DFT results

We ran r2SCAN+rVV10 on H2 adsorbed on amorphous SiO₂ (4.1 OH per nm²) that has undergone O-H* + MoOCl₄ → O-MoOCl₃* + HCl (lateral cell area: 1.45 nm²) (remark: one patch of a glass that a learned potential made; the slab has a lower form) and found that its shift in the slab cell's dipole moment caused by adsorption (positive end towards vacuum counted as positive) is 0.01 e Å, its ZPE correction to E_ads is 0.03 eV and its molar entropy of adsorption (harmonic) at 250 °C and 1 bar is -44 J/(mol K).